First-principles data

Ce1 S6 Sb2 Tl3 (space group C2/m)
functional: r2SCAN+rVV10
spin polarization at the Fermi level: 100 %